When mu-Nb6Co7 (+2% biaxial strain in the (0001) plane) is calculated with PBEsol, the net moment is 0.11 μB/atom.

We ran TPSS on tetragonal Mn2FePd (No. 123) (on the lattice of Mn2FeNi) and found that its net moment is 1.85 μB/atom.

When tetragonal LiFeSn4 (No. 140) is calculated with PBE, the net moment is 0.00 μB/atom.

We ran PBE+U on orthorhombic GdNi2Ga10 (No. 63) and found that its net moment is 0.55 μB/atom.